{"compound": "Mg₂SiO₄", "space_group": "I4₁/amd", "system": "Nb substitutional on Mg (Nb_Mg), site fraction 1/8", "method": "PBEsol+SOC", "remark": "doubtful: the moment doesn't fit the electron count, so bands are partly filled on this k-mesh", "net spin moment of the cell [μB]": 2.877, "largest spin moment on one atom [μB]": 1.888, "largest orbital moment on one atom, in size [μB]": 0.031}
{"compound": "Hg₃Zn₅Te₈", "space_group": "Cm", "system": "neutral Hg vacancy (V_Hg) (site 2 of 2), 32-atom supercell, referenced to the pure elements", "method": "optPBE-vdW", "remark": "doubtful: it includes the strain energy of another functional's geometry", "formation energy [eV]": 0.75}
{"compound": "Mg2PdZn5", "space_group": "I4/mmm", "system": "Mn substituting for Mg, 1 in 8", "method": "r2SCAN meta-GGA", "remark": "doubtful: the k-mesh, or the interpolation on it, may be too coarse", "lattice constant a [Å]": 5.535, "lattice constant c [Å]": 7.877}
{"compound": "LaMn₂BSi₂", "space_group": "P4/mmm", "system": "Al substitutional on Si (Al_Si), site fraction 1/8", "method": "r2SCAN meta-GGA", "lattice constant a [Å]": 3.997, "lattice constant c [Å]": 5.562, "mean distance from the doped site to its 6 nearest neighbours [Å]": 2.579, "change in volume per atom [%]": 1.280}
{"compound": "Ca₂RuIr₃Si₄", "space_group": "P-4m2", "system": "Fe substitutional on Ru (Fe_Ru), site fraction 1/4", "method": "r2SCAN meta-GGA", "substitution energy [eV]": 1.48}
{"compound": "Sn4Ge4SeSTe6", "space_group": "Cm", "method": "DFT-LDA", "remark": "doubtful: it includes the strain energy of another functional's geometry", "energy of mixing from Sn2Ge2STe3 and Sn2Ge2SeTe3 in the Pm structure [meV/atom]": -0.022}
{"compound": "Mn6Co5Pt", "space_group": "Immm", "method": "SevenNet-0 (machine-learned potential)", "remark": "without LO-TO splitting", "highest zone-center phonon [cm-1]": 257}
{"compound": "W₁₁Mo₅", "space_group": "Pm", "system": "neutral W vacancy (V_W) (site 1 of 8), 32-atom simulation cell", "method": "r2SCAN+D3(BJ)-ATM", "density of states within about 0.4 eV of the Fermi level [states/eV per atom]": 0.472}